DFT results

Task: estimate the r²SCANh result for orthorhombic BiInTe [Pnma, #62].
Answer: net magnetization 0.00 μ_B/atom

Task: estimate the r²SCAN+rVV10 result for cubic ordered Sn0.125Si0.875 [P-43m, #215].
Answer: net magnetization 0.00 μ_B/atom

Q: What does r²SCAN+rVV10 give for Hg3Se2S [Cc]?
A: The net magnetization is 0.00 μ_B/atom.

Task: estimate the PBEsol result for TiNi3Al2 [P-3m1].
Answer: net magnetization 0.00 μ_B/atom

Q: What does PBEsol give for hexagonal LuOs3B2 [P6/mmm, #191]?
A: The net magnetization is 0.00 μ_B/atom.

Q: What does r²SCAN give for rock-salt YAs?
A: The net magnetization is 0.00 μ_B/atom.

Task: estimate the r²SCAN result for orthorhombic BaSrAg3 [Cmcm, #63].
Answer: net magnetization 0.00 μ_B/atom

Task: estimate the r²SCAN+rVV10 result for triclinic Hg7Cd16RhSe16S8 [P1, #1].
Answer: net magnetization 0.00 μ_B/atom

Q: What does PBEsol give for rock-salt YSb [Fm-3m, #225]?
A: The net magnetization is 0.00 μ_B/atom.

Task: estimate the r²SCAN+rVV10 result for trigonal InSb4Te7 [P-3m1, #164].
Answer: net magnetization 0.00 μ_B/atom

Task: estimate the r²SCAN result for tetragonal Cu4MnTe4 [I-42m, #121].
Answer: net magnetization 0.41 μ_B/atom

Task: estimate the r²SCAN result for CrZr3(P2O7)4 [P1] (remark: the magnetic order is undecided).
Answer: net magnetization 0.05 μ_B/atom

Task: estimate the HSE06 result for tetragonal Ag2CuAsS4 [I-42m, #121].
Answer: net magnetization 0.00 μ_B/atom

Task: estimate the r²SCAN result for tetragonal Ti2CrB2 [P4/mbm, #127].
Answer: net magnetization 0.00 μ_B/atom

Task: estimate the r²SCAN result for Sc3IrO7 [Pm].
Answer: net magnetization 0.00 μ_B/atom

Task: estimate the r²SCAN result for rhombohedral Ba3Ta4O12F2 [R-3m, #166].
Answer: net magnetization 0.00 μ_B/atom

Q: What does r²SCAN give for cubic YCu4In [F-43m, #216]?
A: The net magnetization is 0.00 μ_B/atom.

Q: What does HSEsol give for monoclinic La11Au12GaBi16 [P2, #3]?
A: The net magnetization is 0.00 μ_B/atom.

Task: estimate the r²SCAN+U result for tetragonal SrCo2V2O8 [I41/acd, #142].
Answer: net magnetization 0.00 μ_B/atom

Task: estimate the r²SCAN result for tetragonal CuZn2AlS4 [I-4, #82].
Answer: net magnetization 0.00 μ_B/atom

Q: What does r²SCAN+rVV10 give for rhombohedral Rb3CuSe2 [R-3c, #167]?
A: The net magnetization is 0.00 μ_B/atom.

Q: What does r²SCAN give for orthorhombic NaGe3P3 [Pmc21, #26]?
A: The net magnetization is 0.00 μ_B/atom.

Task: estimate the r²SCAN result for ZrNb2B4 [Immm].
Answer: net magnetization 0.00 μ_B/atom

Task: estimate the PBEsol result for C49 HfSi2 [Cmcm, #63].
Answer: net magnetization 0.00 μ_B/atom